First-principles data

At the r²SCAN level, As on Si's site next to interstitial C in diamond cubic Si (Fd-3m) (charge +1, C1 symmetry, local vibrational mode: the 2nd highest of 2, mainly a stretch of Si-C) shows a kinetic energy distribution (KED) fraction for the C atom in the defect of 0.74, a kinetic energy fraction of the mode localized on a Si neighbor at 1.74 Å from the defect C of 0.22, a kinetic energy fraction of the mode localized on a Si neighbor at 1.82 Å from the defect C of 0.03 and an angle of the mode eigenvector to a ⟨100⟩ axis at the defect's carbon atom of 24 degrees.
At the r²SCAN level, C_O–La_Al in α-Al2O3 (R-3c) (charge 0, C1 symmetry, local vibrational mode: the highest of 2) shows a kinetic energy distribution (KED) fraction for the C atom in the defect of 0.75, a proportion of the vibrational mode's kinetic energy carried by an Al neighbour 1.90 Å away from the C of the defect (greater share of 2 such neighbours) of 0.11, a modal KE fraction (Al neighbour, 1.96 Å from defect C) of 0.03, a kinetic energy distribution (KED) fraction for the more weakly contributing of 2 Al atoms located 1.90 Å from the defect C of 0.02 and an angle of the mode eigenvector to the crystallographic c axis at the defect's carbon atom of 28 degrees.
According to r²SCAN, B_Si–S_O in α-quartz SiO2 (P3221) (charge 0, C1 symmetry, local vibrational mode: the 3rd highest of 4, in a phonon gap) has a proportion of the vibrational mode's kinetic energy carried by an O neighbour 1.38 Å away from the B of the defect (greater share of 2 such neighbours) of 0.23, a kinetic energy distribution (KED) fraction for the B atom in the defect of 0.18, a mode kinetic energy fraction on the larger contributor of 2 nearby Si atoms of 0.18, a fractional contribution of a nearby silicon atom to the kinetic energy of the mode (lesser of 2 such contributions) of 0.16 and a kinetic energy distribution (KED) fraction for the more weakly contributing of 2 O atoms located 1.38 Å from the defect B of 0.16.
According to r²SCAN, Al_Hf–N_O in monoclinic HfO2 (P21/c) (charge +3, at a 3-fold site of O, C1 symmetry, local vibrational mode: the 2nd highest of 2, an asymmetric O-N-O stretch) has a kinetic energy distribution (KED) fraction for the N atom in the defect of 0.62, a modal KE fraction (O neighbour, 1.37 Å from defect N) of 0.26 and a modal KE fraction (O neighbour, 1.30 Å from defect N) of 0.08.
At the r²SCAN level, Zn_Ga–H_i in GaN (charge 0, C3v symmetry, local vibrational mode: the 2nd highest of 3, 2-fold degenerate) (remark: may lie within the host's longitudinal optical band) shows a kinetic energy distribution (KED) fraction for the H atom in the defect of 0.34 and a modal KE fraction (N neighbour, 1.01 Å from defect H) of 0.29.